First-principles data

Cs2MgSnTe4 (I-42m)
functional: N12-SX
electron band mass: 0.52 m_0

Tl2Co3O8 (C2/m)
functional: r²SCAN
enthalpy of formation: -1.10 eV atom⁻¹